Computed values

tetragonal Mg₂Zn₃S₄Se (I4̄m2, No. 119), phosphorus atom occupying a sulfur lattice site (next to 4 Zn), 1 of 12 replaced by r2SCAN+D3(BJ)-ATM → total magnetization of the cell 1 Bohr magnetons, maximum spin magnetic moment on a single atom 0.332 Bohr magnetons
rhombohedral Nb₂Mn₃Ge (R3̄m, No. 166), neutral vacancy on the germanium sublattice, 24 atoms per supercell by HSE06 (remark: doubtful) → total magnetization of the cell 34.85 Bohr magnetons
LiH2N, Ni substituting for Li in a sheet, 8.33% Ni by r2SCAN → total magnetization of the cell 1 Bohr magnetons, maximum spin magnetic moment on a single atom 0.964 Bohr magnetons
chalcopyrite CuAlS2 (I-42d), Zr substituting for Al, 1 in 10 by MS1 → total magnetization of the cell 0.999 Bohr magnetons, maximum spin magnetic moment on a single atom 0.655 Bohr magnetons
orthorhombic SnClBr (Pnma, No. 62), neutral chlorine self-interstitial, 24 atoms per supercell by rVV10 (remark: doubtful) → total magnetization of the cell 0.333 Bohr magnetons, maximum spin magnetic moment on a single atom 0.072 Bohr magnetons
tetragonal Li₂ClBr (I4̄2d, No. 122), tellurium atom occupying a chlorine lattice site, 1 of 8 replaced by MS-PBEl → total magnetization of the cell 1 Bohr magnetons, maximum spin magnetic moment on a single atom 0.439 Bohr magnetons
monoclinic MnSb₄Se₇ (C2/m, No. 12), arsenic atom occupying a selenium lattice site (next to 1 Mn and 3 Sb), 1 of 21 replaced by PBEsol (remark: not the ground state) → total magnetization of the cell 14 Bohr magnetons, maximum spin magnetic moment on a single atom 4.148 Bohr magnetons
hexagonal ZnTe (P6₄22, No. 181), molybdenum atom occupying a zinc lattice site, 1 of 12 replaced by PBEsol+U → total magnetization of the cell 2.001 Bohr magnetons, maximum spin magnetic moment on a single atom 1.694 Bohr magnetons
hexagonal RbLiCrO₄ (P6₃, No. 173), nitrogen atom occupying an oxygen lattice site (5-fold site), 1 of 24 replaced by OFR2 → total magnetization of the cell 1 Bohr magnetons, maximum spin magnetic moment on a single atom 0.525 Bohr magnetons
monoclinic Li₂In₂STe₃ (C2, No. 5), bismuth atom occupying a tellurium lattice site (site 1 of 2), 1 of 12 replaced by r2SCAN+D3(BJ)-ATM → total magnetization of the cell 1 Bohr magnetons, maximum spin magnetic moment on a single atom 0.390 Bohr magnetons
trigonal InGaF₆ (P3̄1c, No. 163), neutral vacancy on the indium sublattice, 48 atoms per supercell by PBEsol → total magnetization of the cell 3 Bohr magnetons, maximum spin magnetic moment on a single atom 0.464 Bohr magnetons
delafossite ScCuO₂ (R3̄m, No. 166), hafnium atom occupying a copper lattice site, 1 of 7 replaced by r2SCAN+rVV10 → total magnetization of the cell 1 Bohr magnetons, maximum spin magnetic moment on a single atom 0.193 Bohr magnetons